Calculated properties

| compound | symmetry | case | method | remark | result |
|---|---|---|---|---|---|
| orthorhombic indium vanadate | Cmcm | O-site vacancy (v_O), on the 8f position with (x, y, z) = (0, 0.25, 0.05) | r2SCAN with HSE06 band edges | further charges may be stable | unpaired electrons (charge +2) 0.00; unpaired electrons (charge +1) 1; unpaired electrons (charge 0) 0.00; unpaired electrons (charge -1) 1 |
| tetragonal silicon disulfide | - | S on the Si site (S_Si) | r2SCAN with HSE06 band edges | - | unpaired electrons (charge +2) 0.00; unpaired electrons (charge +1) 1; unpaired electrons (charge 0) 0.00; unpaired electrons (charge -1) 1; unpaired electrons (charge -2) 0.00; unpaired electrons (charge -4) 0.00 |
| triclinic C32H28F6N8O4Zn | P-1 | F-site vacancy (V_F), Wyckoff 2i, at 0.5 1.0 0.66 in direct coordinates | r2SCAN+rVV10 with HSE06 band edges | - | unpaired electrons (charge +1) 0.00; unpaired electrons (charge 0) 1; unpaired electrons (charge -1) 0.00 |
| Lu3Ga5O12 garnet | - | F incorporated on the O sublattice (F_O) | r2SCAN with HSE06 band edges | further charges may be stable | unpaired electrons (charge +1) 0.00; unpaired electrons (charge 0) 1 |
| wolframite-type magnesium molybdate | - | Mo on the Mg site (Mo_Mg) | r2SCAN with HSE06 band edges | - | unpaired electrons (charge +4) 0.00; unpaired electrons (charge +3) 1; unpaired electrons (charge +2) 2; unpaired electrons (charge +1) 3 |
| zircon-type lutetium orthovanadate | I41/amd | Lu on the vanadium site (Lu_V) | r2SCAN with HSE06 band edges | - | unpaired electrons (charge -1) 1; unpaired electrons (charge -2) 0.00 |
| rhombohedral magnesium orthovanadate | R-3m | Mg-site vacancy (v_Mg) | r2SCAN with HSE06 band edges | further charges may be stable | unpaired electrons (charge +2) 0.00; unpaired electrons (charge 0) 0.00; unpaired electrons (charge -1) 1; unpaired electrons (charge -2) 0.00 |
| wurtzite zinc oxide | - | Ag incorporated on the Zn sublattice (Ag_Zn) | r2SCAN with HSE06 band edges | further charges may be stable | unpaired electrons (charge 0) 1; unpaired electrons (charge -1) 0.00 |
| Ruddlesden-Popper Al2La2SrO7 | I4/mmm | La-site vacancy (V_La) | r2SCAN with HSE06 band edges | further charges may be stable | unpaired electrons (charge -2) 1; unpaired electrons (charge -3) 0.00 |
| RbSb2 | C2/m | Te on Sb's site, site 4i at 0.43 0 0.18 | r2SCAN+rVV10 with HSE06 band edges | - | unpaired electrons (charge +1) 0.00; unpaired electrons (charge 0) 1; unpaired electrons (charge -1) 0.00 |
| CaSc2TiO6 | R3 | Li on Ca's site | r2SCAN with HSE06 band edges | - | unpaired electrons (charge +1) 0.00; unpaired electrons (charge 0) 1; unpaired electrons (charge -1) 0.00 |
| cubic Hf3GeO8 | P-43m | Nb incorporated on the Hf sublattice (Nb_Hf) | r2SCAN with HSE06 band edges | - | unpaired electrons (charge +1) 0.00; unpaired electrons (charge 0) 1; unpaired electrons (charge -1) 2 |
| monoclinic Ga7BN8 | Cm | Ga on the N site (Ga_N), Wyckoff position 4b at (0.08, 0.28, 0.53) | r2SCAN with HSE06 band edges | further charges may be stable | unpaired electrons (charge +4) 0.00; unpaired electrons (charge +3) 1; unpaired electrons (charge +2) 0.00; unpaired electrons (charge +1) 1; unpaired electrons (charge 0) 0.00; unpaired electrons (charge -1) 1 |
| monoclinic rubidium hydrogen sulfate | Pc | F incorporated on the O sublattice (F_O), Wyckoff site 2a, x = 0.84, y = 0.49, z = 0.94 | r2SCAN with HSE06 band edges | - | unpaired electrons (charge +1) 0.00; unpaired electrons (charge 0) 1; unpaired electrons (charge -1) 0.00 |
| stannite HgCu2GeS4 | I-42m | Ge-site vacancy (V_Ge) | r2SCAN with HSE06 band edges | further charges may be stable | unpaired electrons (charge +2) 0.00; unpaired electrons (charge 0) 0.00; unpaired electrons (charge -2) 2 |
| monoclinic ordered MgSnAs1.5P0.5 | C2 | Cr incorporated on the Sn sublattice (Cr_Sn) | r2SCAN+rVV10 with HSE06 band edges | - | unpaired electrons (charge +1) 1; unpaired electrons (charge 0) 2; unpaired electrons (charge -1) 3 |
| rhombohedral Pt2RbS3 | R-3m | P incorporated on the S sublattice (P_S) | r2SCAN with HSE06 band edges | - | unpaired electrons (charge +1) 0.00; unpaired electrons (charge 0) 1; unpaired electrons (charge -1) 0.00 |
| trigonal AlSiO3 | P-31m | Cl incorporated on the O sublattice (Cl_O) | r2SCAN with HSE06 band edges | - | unpaired electrons (charge +1) 0.00; unpaired electrons (charge 0) 1; unpaired electrons (charge -1) 0.00 |
| AgCuCdSiS4 | I-4 | Cd vacancy | r2SCAN with HSE06 band edges | further charges may be stable | unpaired electrons (charge 0) 0.00; unpaired electrons (charge -1) 1; unpaired electrons (charge -2) 0.00 |
| pyrite-type CdS2 | Pa-3 | Cl incorporated on the S sublattice (Cl_S) | r2SCAN with HSE06 band edges | further charges may be stable | unpaired electrons (charge 0) 1; unpaired electrons (charge -1) 0.00 |
| orthorhombic TiGeO4 | Cmmm | O-site vacancy (V_O), Wyckoff position 4h (0.2, 0, 0.5) | r2SCAN with HSE06 band edges | further charges may be stable | unpaired electrons (charge +2) 0.00; unpaired electrons (charge +1) 1; unpaired electrons (charge 0) 0.00 |
| monoclinic zinc arsenate | P21/c | F incorporated on the O sublattice (F_O), reduced coordinates (0.28, 0.64, 0.47), position 4e | r2SCAN with HSE06 band edges | - | unpaired electrons (charge +1) 0.00; unpaired electrons (charge 0) 1; unpaired electrons (charge -1) 0.00 |
| trigonal ordered Cd0.5Zn0.5Se | P3m1 | Zn-site vacancy (V_Zn) | r2SCAN+rVV10 with HSE06 band edges | - | unpaired electrons (charge +2) 0.00; unpaired electrons (charge 0) 0.00; unpaired electrons (charge -1) 1; unpaired electrons (charge -2) 0.00 |
| Y2(CO3)3 | I213 | La on Y's site | r2SCAN with HSE06 band edges | - | unpaired electrons (charge 0) 0.00; unpaired electrons (charge -2) 0.00; unpaired electrons (charge -3) 1 |